Computed values

RuTi [Pm-3m], Nb solute, rich limits set by the pure elements or spontaneous vacancies, ignoring other compounds by RPBE on r²SCAN geometries (remark: the same calculation in r2SCAN missed its lab check; this route is in doubt) → equilibrium activation energy Q for diffusion via Ru vacancies in the Ru-rich limit, measured from its lowest-energy site 8.57 eV, equilibrium activation energy Q for diffusion via Ru vacancies in the Ti-rich limit, measured from its lowest-energy site 4.92 eV
Ru2Al3 [I4/mmm], W solute, rich limits set by the pure elements or spontaneous vacancies, ignoring other compounds by optB86b-vdW on r²SCAN geometries (remark: the same calculation in r2SCAN missed its lab check; this route is in doubt) → equilibrium activation energy Q for diffusion via Ru vacancies in the Ru-rich limit, measured from its lowest-energy site 7.79 eV, equilibrium activation energy Q for diffusion via Ru vacancies in the Al-rich limit, measured from its lowest-energy site 3.59 eV